DFT results

crystal  method  remark  Griffith work of fracture of the perfect crystal on the boundary planes [J m⁻²]
Σ43 (335)[1-10] symmetric tilt grain boundary in fcc Ag  r2SCAN  not checked against measurements  2.04
Zr (hcp) bicrystal with a (10-14) symmetric tilt boundary, rotation axis [1-210]  r2SCAN  not checked against measurements  3.73
the Σ43 (556)[1-10] symmetric tilt grain boundary in bcc Nb  r2SCAN  not checked against measurements  5.07
Σ15 (5-12)[11-2] symmetric tilt grain boundary in diamond-cubic Ge  r2SCAN  not checked against measurements  2.32
Σ43 (761)[-111] symmetric tilt grain boundary in diamond-cubic Si  r2SCAN  not checked against measurements  3.42
the Σ21 (541)[-111] symmetric tilt grain boundary in bcc Fe  r2SCAN  not checked against measurements  5.21
the (302)[010] symmetric tilt grain boundary in rutile SnO2  r2SCAN  not checked against measurements  4.29
the Σ7 (41-50)[0001] symmetric tilt grain boundary in hcp Hf  r2SCAN  not checked against measurements  4.27